First-principles data

Q: What does r2SCAN give for CuSn2 (Fm-3m)?
A: The formation energy is 0.09 eV atom⁻¹.

Q: What does r²SCAN+rVV10 give for C17H20AlNS (P-1)?
A: The formation energy is -0.06 eV atom⁻¹.

Task: estimate the r²SCAN+U result for trigonal KCaPuCl₆ (P-31c, No. 163).
Answer: formation energy -2.50 eV atom⁻¹

Task: estimate the r2SCAN result for tetragonal Ti₂MnNiPd₂Al₂ (P-4m2, No. 115).
Answer: formation energy -0.58 eV atom⁻¹